| Compound | Space group | Case | Theory | Atomic volume [Å^3/atom] |
|---|---|---|---|---|
| monoclinic AgZnGaS₃ | Cm, no. 8 | biaxially strained by -1% in the (001) plane | DFT-HSE06 | 20.9 |